Compound  Symmetry  System  Method  Remark  γ_surf [J m⁻²]
VLiSi2O6(0 0 1) surface  #15  film 4.9 angstroms in thickness  SevenNet-0 (machine-learned potential)  -  1.2
Zn2SrGe2(1 0 0) surface  #129  film 4.3 angstroms in thickness  DFT-r2SCAN  -  0.8
LaZnSi  P-6m2  (11-20) surface, 23.0 Å film  DFT-PBEsol  -  1.4
ordered Ge0.5Si0.5C(1 0 0) surface  #40  film 13.2 angstroms in thickness  r²SCAN+SOC  doubtful: it includes the strain energy of another functional's geometry  -0.3
PdRu5Zr6(0 0 1) surface  #71  film 6.9 angstroms in thickness  vdW-DF3-opt2  doubtful: it includes the strain energy of another functional's geometry  2.3
vacancy-ordered double perovskite Rb2ZrCl6  Fm-3m  (111) surface, 17.5 Å film  DFT-HSE06  -  0.0
scheelite-type scandium orthovanadate(0 0 1) surface  -  film 7.9 angstroms in thickness  r²SCAN+D3(BJ)-ATM  -  0.9
MnTi6P2(10-10) surface  #189  film 11.7 angstroms in thickness  DFT-PBEsol  -  2.0